First-principles data

With r2SCAN, we obtain for Rb2Cd2PoO6 (space group C2/m) an electrons per atom (filled shells, O 2p) of 5.1 and a band centre from the valence band top (filled shells, O 2p) of -1.83 eV.
With r²SCAN+rVV10, we obtain for C5H9Br4FeN2 (space group P21) an electrons per atom (filled shells, C 2p) of 2.9, a band centre from the valence band top (filled shells, C 2p) of -5.11 eV, an electrons per atom (filled shells, Br 4p) of 5.5 and a band centre from the valence band top (filled shells, Br 4p) of -1.30 eV.
With r²SCAN+rVV10, we obtain for C20H14N4O4 (space group No. 2) an electrons per atom (filled shells, N 2p) of 2.7 and a band centre from the valence band top (filled shells, N 2p) of -5.53 eV.
With r²SCAN+rVV10, we obtain for Ca3AlBi3 (space group Cmce) an electrons per atom (filled shells, Al 3p) of 2.1, an electrons per atom (filled shells, Bi 6s) of 1.7, a band centre from the valence band top (filled shells, Bi 6s) of -10.62 eV, an electrons per atom (filled shells, Bi 6p) of 4.5 and a band centre from the valence band top (filled shells, Bi 6p) of -1.87 eV.